According to r2SCAN+rVV10, the reaction N-H* + Hf(MeCp)2Me(OMe) → N-Hf(MeCp)2(OMe)* + CH4 (Hf(MeCp)2Me(OMe) = methoxo(methyl)bis(methylcyclopentadienyl)hafnium) on NH$_{2}$/NH-terminated amorphous Si$_{3}$N$_{4}$ (4.3 NH$_{2}$/nm², 4.3 NH/nm²) (cell footprint 1.16 nm²) (remark: its edge-sharing tetrahedra may be unusually reactive; one patch of a glass that a learned potential made; the slab has a lower form) has a newly formed Hf-N bond length in the product of 2.08 Å.
According to r2SCAN+rVV10, the reaction OH* + aniline → NHPh* + H2O (surface group's replacement) on hydroxylated monoclinic HfO$_{2}$($\bar{1}$11) with 2.3 terminal and 2.3 bridging OH/nm² (cell cross-section 1.31 nm² parallel to the surface) has a new Hf-N bond length in the product of 2.11 Å.